Computed values

formula; case; functional; remark; areal number density of film O to electrode Ta contacts [per nm²]; shortest O(film)–Ta(electrode) distance [Å]; interatomic distance averaged over O(film)···Ta(electrode) contacts [Å]; areal number density of film Hf to electrode Ta contacts [per nm²]; shortest Hf(film)–Ta(electrode) distance [Å]; interatomic distance averaged over Hf(film)···Ta(electrode) contacts [Å]
shorted metal-ferroelectric-metal structure of Pca2_1 Hf0.5Zr0.5O2(001) with Ta-terminated TaN(111) as top and bottom electrodes; 8 cation planes thick, ordered alloy, rock-salt TaN strained to fit the film, abrupt single-domain model, polarization counted from cubic fluorite, with 1 O added for each outermost cation at its top interface, polarized toward the top interface, at the interface that the polarization points away from; r2SCAN+rVV10; "not checked against measurements; an electrode reconstructed"; 22.7; 2.11; 2.18; 13.9; 2.93; 3.51